formula	case	theory	remark	E$_{seg}$ vs. substitutional solute in bulk Mo (E$_{seg}$ < 0: segregation favored) [eV]
Ti at the symmetric Σ7 [$\bar{1}$11] tilt grain boundary on the (321) plane in bcc Mo	substituting for Mo 2.3 Å from the boundary plane, one solute atom per 0.93 nm²	r2SCAN	this method missed its lab check	0.13